DFT results

Within r²SCAN+rVV10, WF6 adsorbed on a full inhibitor layer of acetic acid (bound by AcOH → C2H3O2* + ½ H2; 5.6 per nm²), less one molecule per cell, on pristine (100) surface of TiN (simulation cell cross-section 1.78 nm²) is found to have a shortest distance from the molecule's F to the surface's Ti of 2.11 Å, a height of the precursor's W above the undisturbed layer's top heavy atom of -0.6 Å and a net Bader charge of the adsorbed molecule of -0.97 e.